DFT results

PbCdSn2SeS3 (No. 8) | PET-MAD-S 1.6 (machine-learned potential) | volume 25 Å³ per atom